Calculated properties

Compound & Space group & Case & Method & Remark & D(E) averaged from about 0.4 eV below to about 0.4 eV above E_F [states/eV per atom] \\
\hline
ZrTiGe2Si2 & No. 5 & - & DFT (PBE) & - & 0.347 \\
Rh3Si2 & P-3m1 & neutral Si vacancy, under -1% of biaxial strain in the (0001) plane, 30-atom cell & DFT (PBEsol) & - & 0.417 \\
C54 TiSi2 & Fddd & - & optB86b-vdW & - & 0.360 \\
face-centered cubic Al & - & neutral C in an interstitial position, 36-atom host supercell & DFT (PBE) & - & 0.405 \\
fcc Cu & - & substitutional Mg impurity, 1 out of 27 & DFT (PBE) & doubtful & 0.282 \\
Si4Ge3Sn & P3m1 & P substituting for Sn, 1 in 4 & DFT (r2SCAN) & - & 0.132 \\
NiCuAl3 & P3m1 & Pd substituting for Ni (site 3 of 3), 1 in 9 & DFT (r2SCAN) & - & 0.187 \\
B27 TiSi & - & - & DFT (PBEsol) & - & 0.403 \\
SnGe3 & No. 186 & neutral F in an interstitial position, 32-atom host supercell & DFT (PBEsol) & - & 0.130 \\
TaW3Si8 & No. 69 & As substituting for Si (next to 5 Si and 5 W), 1 out of 16 & DFT (PBEsol) & - & 0.218 \\
W5MoN6 & No. 25 & - & DFT (PBE) & - & 0.495 \\
Ti2IrPtSi4 & Pm & under +1.5% of biaxial strain in the (100) plane (on the ordered crystal's own axes) & DFT (PBE) & - & 0.475 \\
HfTa2C3 & No. 139 & Zr substituting for Hf, 1 out of 5 & WC & - & 0.294 \\
Ti4Si3Ge & Fmmm & neutral Ti vacancy (site 2 of 2), 32-atom cell & LAK & - & 0.592 \\
AlIn & No. 123 & - & rSCAN & - & 0.405 \\
TiOsP & P31m & neutral Ti vacancy, 27-atom cell & DFT (PBE) & - & 0.454 \\